First-principles data

compound; space group; method; result
Ni₃Ir₂Pt₂; C2/m, #12; r2SCAN; "avg. Bader charge (Ni) 0.33 e; avg. Bader charge (Ir) -0.08 e; avg. Bader charge (Pt) -0.42 e"
K₃CaMg₂H₉; P3̄m1, #164; r2SCAN; "avg. Bader charge (K) 0.80 e; avg. Bader charge (Ca) 1.48 e; avg. Bader charge (Mg) 1.66 e; avg. Bader charge (H) -0.80 e"
Zr₄NbAl₃; P4/mmm, #123; r2SCAN; "avg. Bader charge (Zr) 0.83 e; avg. Bader charge (Nb) -0.68 e; avg. Bader charge (Al) -0.88 e"
HgMnIO₆; C2, #5; r2SCAN; "avg. Bader charge (Hg) 1.26 e; avg. Bader charge (Mn) 1.84 e; avg. Bader charge (I) 3.56 e; avg. Bader charge (O) -1.11 e"
SnP₂O₃Cl₈; P1̄, #2; r2SCAN+rVV10; "avg. Bader charge (Sn) 2.40 e; avg. Bader charge (P) 3.39 e; avg. Bader charge (O) -1.49 e; avg. Bader charge (Cl) -0.59 e"
cubic C4A3$; -; r2SCAN; "avg. Bader charge (Ca) 1.66 e; avg. Bader charge (Al) 2.57 e; avg. Bader charge (S) 4.09 e; avg. Bader charge (O) -1.63 e"
MgTi₂O₄; I4₁/a, #88; r2SCAN+U; "avg. Bader charge (Mg) 1.75 e; avg. Bader charge (Ti) 2.03 e; avg. Bader charge (O) -1.45 e"
CaPdSi; P2₁3, #198; r2SCAN; "avg. Bader charge (Ca) 1.42 e; avg. Bader charge (Pd) -1.56 e; avg. Bader charge (Si) 0.14 e"